Simulation summary

When the gas-phase dissociation ZnH(OSiMe3) → ZnH + OSiMe3 is calculated with PBE0-D3(BJ)//ωB97X-D3(BJ) (remark: not checked against measurements), the BDE at 0 K is 4.38 eV.
When CH2OH* → CHOH* + H* on Mo(321) is calculated with rev-vdW-DF2 (remark: not checked against measurements), the Δ_rE for separately adsorbed species is -0.15 eV.
When Si adatom layer on Si/Ti-terminated Ti5Si3(0001) (1.44 nm² cell) is calculated with optB88-vdW//rev-vdW-DF2 (remark: not checked against measurements; the program warned about an electronic state), the integral formation energy per adsorbate at 0.7 nm⁻², SiH4(g)/H2(g) references is -0.37 eV.
When an In atom (bonded to 6 O; 3.72 Å from the defect) at interstitial H (charge -1; as H on metal; nearest metals Ga at 1.8 Å, In at 1.9 Å, Ga at 2.8 Å, In at 3.1 Å and In at 3.3 Å) in a-InGaZnO (In:Ga:Zn = 2:2:1) is calculated with HSE06 on r2SCAN geometries (remark: such values missed their lab check, which had only other elements; a learned potential made the glass; usually not the lowest form at this charge), the nuclear quadrupole interaction constant C_Q(¹¹⁵In) is -195 MHz.
When ethylbenzene-covered Ru(0001) (1.02 nm² cell, PhEt: ethylbenzene) is calculated with RPBE//rev-vdW-DF2 (remark: not checked against measurements), the average E_ads at 1.0 adsorbates/nm², negative for exothermic adsorption is -0.52 eV, the average E_ads at 2.0 adsorbates/nm², negative for exothermic adsorption is 0.07 eV and the average E_ads at 2.9 adsorbates/nm², negative for exothermic adsorption is 0.83 eV.
When V_O–S complex near the a-Al2O3/a-InGaZnO4 interface (0.7 Å into the amorphous InGaZnO4 from interface 2) is calculated with HSE06 (remark: one site in one model; not checked against measurements), the energy released on binding a free S atom, with the defect in charge state +1 both before and after is 3.84 eV and the energy released on binding a free S atom, with the defect in charge state 0 both before and after is 4.70 eV.
When a neutral H atom interacting with a neutral Zn atom in vacuum (lowest electronic state found, head-on collision, by centre-of-mass energy) is calculated with scalar-relativistic Hartree-Fock (remark: not checked against measurements), the minimum internuclear distance at a collision energy of 1000 eV is 0.1608 angstrom and the minimum internuclear distance at a collision energy of 3000 eV is 0.0812 angstrom.
When gaseous Nb(NtBu)Br2⁻ (triplet, anion of: dibromo(tert-butylimido)niobium) is calculated with r2SCAN-D4//ωB97X-D3(BJ) (remark: the singlet is spin-contaminated, so the true gap may differ much), the relative electronic energy of the singlet (triplet = 0) is 0.12 eV.
When gaseous MgCl (name: magnesium monochloride) is calculated with r2SCAN-D4//ωB97X-D3(BJ) (remark: not checked against measurements), the vertical ionisation energy (VIE) is 7.85 eV, the adiabatic ionization energy is 7.79 eV, the electron affinity at the fixed neutral geometry is 1.28 eV, the electron affinity (adiabatic) is 1.39 eV and the anion vertical electron detachment energy (VEDE) is 1.49 eV.
We ran transition-state theory on r2SCAN+rVV10 on the reaction Si-O + HCl → Si-Cl + H-O of one molecule with one Si-O bond in amorphous silicon oxycarbide with 9% C and no H (modelled as Si42C10O64) (at one 1.67 Å bond picked as typical, with the attacked Si bonded to 3 O and 1 C, and the leaving O to 2 Si at an angle of 131° to the bond) (remark: not checked against measurements; the glass is a bond-switching model; may be several orders of magnitude too high; no tunnelling or back reaction) and found that its log10 of the rate constant in s⁻¹ from the pre-reaction complex at 25 °C is -25.4 and its base-10 logarithm of the per-bond reaction rate in s⁻¹ under equilibrium with the gas phase (p = 1 bar, T = 25 °C) is -25.4.
When a Ga atom (bonded to 5 O; 2.81 Å from the defect) at an O vacancy (charge 0; the missing O was bonded to 1 In, 1 Ga and 1 Zn; nearest metals Ga at 1.8 Å, In at 2.1 Å, Zn at 2.4 Å, Ga at 2.8 Å and Ga at 3.2 Å) in amorphous InGaZnO4 is calculated with LAK on r2SCAN geometries (remark: such values missed their lab check; a learned potential made the glass; it may ionize in a larger cell), the quadrupole interaction constant C_Q of the ⁷¹Ga nucleus is 19.4 MHz.
When a neutral Pd atom interacting with a neutral Tl atom in vacuum (lowest electronic state found, relative to the separate atoms) is calculated with scalar-relativistic Hartree-Fock (remark: not checked against measurements; lacks spin-orbit coupling, which matters here), the interaction energy at a separation of 1.8 Å is 9.862 eV, the interaction energy at a separation of 2 Å is 3.435 eV, the interaction energy at a separation of 2.2 Å is 0.778 eV and the interaction energy at a separation of 2.4 Å is -0.232 eV.
When gaseous TiCl4(OMe2)⁻ (doublet, anion of: tetrachloro(dimethyl ether)titanium) is calculated with ωB97X-D3(BJ), the ZPVE is 2.383 eV.
When the etch step (*O)3Si(CH3) + HF(g) → (*O)2SiF(CH3) + *OH (HF breaking the Si-O back bond) on non-crystalline SiO2 carrying 4.1 Si-CH3 moieties per nm² (at the Si that starts bonded to O at 1.61, O at 1.64, O at 1.66 and C at 1.84 Å, whose 1.66 Å bond breaks, 1.45 nm² cell) is calculated with r2SCAN+rVV10 (remark: may include the release of crowding strain; one patch of a glass that a learned potential made; one site of one small amorphous model), the zero-point energy correction to the reaction energy relative to the separated reactants is 0.08 eV.
We ran r²SCAN on lithium rhodium boride (Li2Rh3B2) (space group Pbam, No. 55) (axes c < a < b) and found that its cell length a is 5.755 angstrom, its cell parameter along the b axis is 9.455 angstrom and its unit-cell parameter c is 2.829 angstrom.
We ran DD-RSH-CAM on the Cr_i defect in zinc-blende InP and found that its minimum Cr–P interatomic distance in charge state +2 is 2.48 angstrom and its minimum Cr–P interatomic distance in charge state +1 is 2.56 angstrom.